Computed values

compound & symmetry & system & functional & remark & result \\
\hline
WS2 (dopant: Ta, doping density: 10^20.46/cm³, growth: 900 °C at anion share 0.45) & - & - & HSE06 defect energies with mass action & - & log₁₀ of the hole density in cm⁻³ 20.46; log10 dopant solubility [cm^-3] 20.60; dopant supersaturation -0.0921 eV \\
Os2TlP2 (osmium thallium phosphide) & I4/mmm & - & r2SCAN+rVV10 & - & mean atomic volume 20.3 Å3/atom \\
LiYZrTe4 (lithium yttrium zirconium telluride) & P3m1 & - & r2SCAN+D4 & - & formation energy from the elements -1.26 eV/atom \\
LuCu2As2 & Cmcm & - & the learned potential PET-MAD, at its own relaxed structure and not DFT's & - & volume V after geometry optimisation with a machine-learned force field 16.48 Å3/atom; formation energy from a machine learning potential at its own optimized geometries -0.635 eV/atom; ML-potential decomposition energy (negative if stable, all structures relaxed with the same potential) 53 meV atom⁻¹ \\
CuScO2 doped to 10^19.6 cm⁻³ with magnesium, grown at 450 °C in 10^−1 bar of hydrogen with anion and copper shares of 1 and 1 respectively, and subsequently annealed at 450 °C & - & - & r2SCAN & hydrogen from H2 or its compound with the anion, whichever gives it the lower chemical potential & acceptor level E_A 0.256 eV \\
CaAgSb (calcium silver antimonide) & Pnma & (101) face & PBE & - & specific surface energy 0.63 J/m2 \\
LiHCO3 & C2 & - & r²SCAN & - & mean atomic volume 10.1 Å3/atom \\
⅔ CN + ⅓ Cl on the C face of 3C-SiC(111) & - & - & PBEsol & counted from the hydrogen-terminated face & surface stress change Δτ -2.51 N/m \\